Computed values

hydroxylated α-cristobalite SiO2(101) (single silanols, 4.9 OH/nm²), band of the rock of CH3 bonded to C (mixed with the skeletal bend at N bonded to two C and Hf; Hf-N stretch of N bonded to two C and Hf; the 6th highest in wavenumber of 7 such; one mode per cell) at the reacting site after the step O-H* + Hf(NEt2)4 → O-Hf(NEt2)3* + HNEt2, lateral cell size 1.6 nm²
functional: rev-vdW-DF2
remark: such values missed their lab check in r2SCAN+rVV10; the product may have lower forms
vibrational frequency in the harmonic approximation: 546 cm^-1